First-principles data

orthorhombic W₂GeSi₃ (space group Amm2), (010)-oriented surface, 11.5 Å thick film
functional: PBE
surface energy: 2.09 J/m²